Within r²SCAN+rVV10, cubic CdS(111)A covered by Ti2AlC(0001) is found to have a minimum distance across the interface d_min of 2.45 Å and a potential step due to the interface dipole of 1.15 eV.
Fm-3m MgS(100) on Fd-3m Si(110), fit 2 was studied in r²SCAN+rVV10, where its ideal work of separation equals 0.705 J/m^2, its minimum distance across the interface d_min equals 2.39 Å and its potential step due to the interface dipole equals -2.06 eV.
Within r²SCAN+rVV10, Imma BaAg2(011) on Fm-3m Cu(100), fit 2 is found to have an ideal work of separation of 1.83 J/m^2, a minimum distance across the interface d_min of 2.57 Å and a CPD of -2.27 eV.
Cd(0001) covered by Ni2Si(100) was studied in r²SCAN+rVV10, where its ideal work of separation equals 2.29 J/m^2, its minimum distance across the interface d_min equals 2.55 Å and its CPD equals 0.765 eV.
Within r²SCAN+rVV10, Na3As(0001) covered by Ag(111) (remark: this method failed a lab check: work of separation) is found to have an ideal work of separation of 0.677 J/m^2.
Within r²SCAN+rVV10, LuNiSb(110) covered by BaF2(110), fit 2 is found to have an ideal work of separation of 0.864 J/m^2, a minimum distance across the interface d_min of 2.13 Å and a potential step due to the interface dipole of -2.34 eV.
GdTaO4(010) covered by bcc W(110) was studied in r²SCAN+rVV10 (remark: this method failed a lab check: work of separation), where its ideal work of separation equals 1.43 J/m^2.
ZrIrGe (Pnma) was studied in r²SCAN, where its E_f equals -0.97 eV/atom.
an Al3Cd/a-HfO2 stack was studied in r²SCAN (remark: a learned potential made the glass; this method failed a lab check: effective work function on HfO₂), where its effective work function equals 3.46 eV.
Within r²SCAN+rVV10 with HSE06 band edges, a SrN2O6(100)/NaCl(100) heterostructure is found to have a valence band offset (SrN2O6 relative to NaCl) of -2.05 eV and a conduction band offset (SrN2O6 relative to NaCl) of -2.96 eV.
Within r²SCAN+rVV10, Si(100) covered by MnO2(100) is found to have an ideal work of separation of 3.04 J/m^2, a minimum distance across the interface d_min of 1.63 Å and a potential step due to the interface dipole of 1.92 eV.
Within r²SCAN, HgNi2Se3 (P-3m1) is found to have a bulk elastic modulus of 58 GPa.
Within r²SCAN, Mg2ZnO3 (P-3m1) is found to have an atomic volume of 9.4 Å³/atom.
BaAg5(11-21) covered by SrAg5(11-21) was studied in r²SCAN+rVV10, where its ideal work of separation equals 1.91 J/m^2, its minimum distance across the interface d_min equals 2.80 Å and its CPD equals 0.304 eV.
Within r²SCAN+rVV10 with HSE06 band edges, MoN(10-10)/NaErS2(10-14) (remark: this method failed a lab check: a barrier's change between two metals on one substrate; 4f levels left out) is found to have a Schottky barrier height for electrons of 1.09 eV and a Schottky barrier height for holes of 2.05 eV.
Au(110)/Sr3GeO(100) was studied in r²SCAN+rVV10 with HSE06 band edges (remark: this method failed a lab check: a barrier's change between two metals on one substrate), where its Schottky barrier height for electrons equals 0.695 eV and its Schottky barrier height for holes equals -0.0378 eV.
a PbI2(0001) [4H polytype]/CdTe(111)B heterostructure was studied in r²SCAN+rVV10 with HSE06 band edges, where its valence band offset (PbI2 relative to CdTe) equals -1.72 eV and its conduction band offset (PbI2 relative to CdTe) equals -0.811 eV.
the In2Se3-tet/PtTeSe vdW heterojunction was studied in HSE06 with r²SCAN's spin-orbit shift, where its theoretical bandgap of PtTeSe equals 1.13 eV and its theoretical bandgap of In2Se3-tet equals 1.50 eV.
SnO2(100) covered by RuSb2(101), fit 2 was studied in r²SCAN+rVV10, where its ideal work of separation equals 1.25 J/m^2, its minimum distance across the interface d_min equals 2.02 Å and its potential step due to the interface dipole equals -0.966 eV.
Within r²SCAN+rVV10, P4/nmm ZrSiSe(001) on I-42d SiO2(110) is found to have a minimum distance across the interface d_min of 2.34 Å and a potential step due to the interface dipole of -1.46 eV.
TiN(100) covered by Cu6Sn5(110) was studied in r²SCAN+rVV10, where its ideal work of separation equals 1.31 J/m^2, its minimum distance across the interface d_min equals 1.94 Å and its CPD equals 1.61 eV.
Within r²SCAN, Si solute in Al at 600 K is found to have an intergranular segregation free energy of -0.307 eV, a segregation energy at the most favourable site of -0.355 eV and a volume misfit of the solute atom of -2.28 Å³.
PbSe(100) covered by Bi2Se3(0001), fit 2 was studied in r²SCAN+rVV10, where its ideal work of separation equals 0.330 J/m^2, its minimum distance across the interface d_min equals 3.38 Å and its potential step due to the interface dipole equals 0.479 eV.
Within r²SCAN+rVV10 with HSE06 band edges, Cmc21 Si2N2O(100) on C2/c Nb2O5(100) is found to have a valence band offset (Si2N2O relative to Nb2O5) of 0.675 eV and a conduction band offset (Si2N2O relative to Nb2O5) of 3.22 eV.
Within r²SCAN+rVV10 with HSE06 band edges, NiB(110)/K3Sb(0001), fit 3 (remark: this method failed a lab check: a barrier's change between two metals on one substrate) is found to have a Schottky barrier height for electrons of 0.193 eV and a Schottky barrier height for holes of 0.676 eV.
F-43m ScNiSb(110) on F-43m InP(110) was studied in r²SCAN+rVV10, where its ideal work of separation equals 2.14 J/m^2, its minimum distance across the interface d_min equals 2.26 Å and its potential step due to the interface dipole equals -0.176 eV.
a C49-TiSi2/AlP(001) Schottky contact was studied in r²SCAN, where its interfacial energy σ equals 0.552 J/m^2.
a Na(110) coating on polar orthorhombic hafnia-type HfO2(210) was studied in r²SCAN+rVV10 (remark: this method failed a lab check: a work of adhesion's change between two substrates), where its ideal work of separation equals 0.900 J/m^2, its adhesion energy W_ad (capped at twice the metal's surface energy) equals 0.526 J/m^2 and its θ_c equals 0 deg.
Within r²SCAN+rVV10 with HSE06 band edges, Ta(110)/Bi2MoO6(100) (remark: this method failed a lab check: a barrier's change between two metals on one substrate) is found to have a Schottky barrier height for electrons of 0.200 eV and a Schottky barrier height for holes of 2.85 eV.
the MgZnO (12.5% Mg)/CdZnO (25% Cd) heterojunction, strained to In0.25Ga0.75N (0001) was studied in HSE06 + spin-orbit coupling, where its conduction band offset (Cd0.25Zn0.75O relative to Mg0.125Zn0.875O) equals -0.694 eV, its theoretical bandgap of Mg0.125Zn0.875O equals 2.75 eV and its theoretical bandgap of Cd0.25Zn0.75O equals 1.88 eV.
RuTe2(111) covered by MgAu(111), fit 3 was studied in r²SCAN+rVV10 (remark: this method failed a lab check: work of separation), where its ideal work of separation equals 1.76 J/m^2.
Within r²SCAN+rVV10, P63/mmc Ta4AlC3(0001) on F-43m ZnTe(110) is found to have a minimum distance across the interface d_min of 2.65 Å and a potential step due to the interface dipole of 0.919 eV.